Calculated properties

AuInPd<sub>2</sub> (P4/mmm, tetragonal) | rSCAN (remark: doubtful) | avg. Fermi velocity v<sub>F</sub> 8.445 10⁵ m/s
CaPtLi<sub>2</sub> (P4/mmm, tetragonal) | WC (remark: doubtful) | avg. Fermi velocity v<sub>F</sub> 5.066 10⁵ m/s
AuAs (P-3m1, trigonal) | PBEsol (remark: doubtful) | avg. Fermi velocity v<sub>F</sub> 8.189 10⁵ m/s
dhcp palladium (P6<sub>3</sub>/mmc, hexagonal) | r2SCAN | avg. Fermi velocity v<sub>F</sub> 2.396 10⁵ m/s | free-carrier plasma energy averaged over all directions 5.829 eV | bare in-plane plasma frequency ω<sub>p</sub>,ab 6.346 eV | ρ<sub>0λ</sub> averaged over transport directions 4.851 10⁻¹⁶ Ω m² | basal-plane ρλ 4.181 10⁻¹⁶ Ω m² | (ρλ)_c 7.136 10⁻¹⁶ Ω m² [experiment: Pd (Fm-3m): plasma energy = 5.5 eV, plasma energy = 5.67 eV (from infrared Drude fit, optical)]
Sr<sub>2</sub>AgMg (P4/mmm, tetragonal) | PBEsol (remark: doubtful) | avg. Fermi velocity v<sub>F</sub> 3.985 10⁵ m/s | ħω_p,c 4.169 eV
Sr<sub>2</sub>IrZn (R3m, rhombohedral) | r2SCAN+rVV10+SOC (remark: doubtful) | avg. Fermi velocity v<sub>F</sub> 3.921 10⁵ m/s
ZrS (zirconium monosulfide) (P4/nmm, tetragonal), (001) biaxial strain, ε = +1% | HSE03 (remark: doubtful) | avg. Fermi velocity v<sub>F</sub> 5.398 10⁵ m/s
InCuSb<sub>2</sub> (P2/m, monoclinic), at the lattice parameters of InAuSb<sub>2</sub> | r2SCAN (remark: doubtful) | avg. Fermi velocity v<sub>F</sub> 7.333 10⁵ m/s
PtAg<sub>3</sub> (Pm-3m, cubic) | SCAN | avg. Fermi velocity v<sub>F</sub> 9.202 10⁵ m/s
CdNbNi<sub>2</sub> (P4/mmm, tetragonal), at the lattice parameters of CdNbPt<sub>2</sub> | BEEF-vdW (remark: doubtful) | avg. Fermi velocity v<sub>F</sub> 3.403 10⁵ m/s
ScInAuAl (Pmmm, orthorhombic), at the lattice parameters of ScInGaAl | TM (remark: doubtful) | avg. Fermi velocity v<sub>F</sub> 6.805 10⁵ m/s
CrB-type zirconium monosilicide, +3% biaxial strain parallel to (010), zero out-of-plane strain | WC (remark: doubtful) | avg. Fermi velocity v<sub>F</sub> 3.974 10⁵ m/s
ZnSi (P2<sub>1</sub>/m, monoclinic) | r2SCAN (remark: doubtful) | avg. Fermi velocity v<sub>F</sub> 7.924 10⁵ m/s
CoW (Pm-3m), on the lattice of CoFe | SCAN (remark: doubtful) | avg. Fermi velocity v<sub>F</sub> 5.943 10⁵ m/s
BaSi (Cmcm) | LAK (remark: doubtful) | avg. Fermi velocity v<sub>F</sub> 2.817 10⁵ m/s
Co<sub>3</sub>Ni (Pm-3m, cubic), P = 6 GPa | r2SCAN (remark: doubtful) | avg. Fermi velocity v<sub>F</sub> 3.743 10⁵ m/s
dhcp copper | HSE06 (remark: doubtful) | avg. Fermi velocity v<sub>F</sub> 13.78 10⁵ m/s
L12 Ag<sub>3</sub>Mg | HSE06 (remark: doubtful) | avg. Fermi velocity v<sub>F</sub> 12.29 10⁵ m/s
InSb (indium(III) antimonide) (P2<sub>1</sub>/m, monoclinic) | BEEF-vdW | avg. Fermi velocity v<sub>F</sub> 9.049 10⁵ m/s
In<sub>2</sub>SnPb (I-4m2, tetragonal) | PBEsol (remark: doubtful) | avg. Fermi velocity v<sub>F</sub> 9.772 10⁵ m/s
In<sub>2</sub>AuAg (Fm-3m, cubic) | LDA (remark: doubtful) | avg. Fermi velocity v<sub>F</sub> 12.01 10⁵ m/s
TiIn (P2<sub>1</sub>/m, monoclinic) | BLYP (remark: doubtful) | avg. Fermi velocity v<sub>F</sub> 2.263 10⁵ m/s
RhCu<sub>3</sub> (Pmm2, orthorhombic) | HISS (remark: doubtful) | avg. Fermi velocity v<sub>F</sub> 4.962 10⁵ m/s
IrRh (Pmmn, orthorhombic) | AM05 (remark: doubtful) | avg. Fermi velocity v<sub>F</sub> 4.823 10⁵ m/s
PdIn (P6<sub>3</sub>/mmc, hexagonal) | HSE06 (remark: doubtful) | avg. Fermi velocity v<sub>F</sub> 9.670 10⁵ m/s
Y2InGa (Amm2) | r2SCAN (remark: doubtful) | avg. Fermi velocity v<sub>F</sub> 3.042 10⁵ m/s
MoCu<sub>3</sub> (Pmmm, orthorhombic) | r2SCAN+rVV10 | avg. Fermi velocity v<sub>F</sub> 4.022 10⁵ m/s
Y<sub>2</sub>RuZn (P4/mmm, tetragonal) | r2SCAN (remark: doubtful) | avg. Fermi velocity v<sub>F</sub> 4.851 10⁵ m/s
MgScCuPt (P4mm, tetragonal) | WC+SOC (remark: doubtful) | avg. Fermi velocity v<sub>F</sub> 5.483 10⁵ m/s
WRuNi<sub>2</sub> (I4/mmm, tetragonal) | HISS (remark: doubtful) | avg. Fermi velocity v<sub>F</sub> 3.822 10⁵ m/s
TaZnSi<sub>2</sub> (P4/mmm, tetragonal) | r2SCAN+rVV10 (remark: doubtful) | avg. Fermi velocity v<sub>F</sub> 5.549 10⁵ m/s
ZrPd (P4/nmm, tetragonal), at the lattice parameters of TaPd | r2SCAN+SOC (remark: doubtful) | avg. Fermi velocity v<sub>F</sub> 3.638 10⁵ m/s